DFT results

| crystal | symmetry | case | functional | remark | result |
|---|---|---|---|---|---|
| monoclinic hafnium dioxide | P2_1/c, no. 14 | F at an interstitial site, spin state with total moment 2 μB for defect charge +1 and 1 μB for defect charge 0, metastable form of the defect at charge 0 | DD-r²SCAN | the same atoms are lower as another defect; from an extrapolated curve; such values missed their lab check | Franck–Condon relaxation energy in charge state +1 after a vertical transition from charge state 0 1.37 eV; Huang–Rhys factor in charge state +1, starting from the geometry of charge state 0 42 |
| α-quartz SiO2 | P3221 | Pb on Si's site, net spin 0 μB at charge 0 and 1 μB at charge -1 | r²SCAN | such values missed their lab check | Franck–Condon relaxation energy in charge state 0 after a vertical transition from charge state -1 1.41 eV; Huang–Rhys factor in charge state 0, starting from the geometry of charge state -1 65; effective mode energy in charge state 0, one-dimensional 0/-1 configuration coordinate 17 meV; Franck–Condon relaxation energy in charge state -1 after a vertical transition from charge state 0 1.26 eV; Huang–Rhys factor in charge state -1, starting from the geometry of charge state 0 50; effective mode energy in charge state -1, one-dimensional 0/-1 configuration coordinate 20 meV |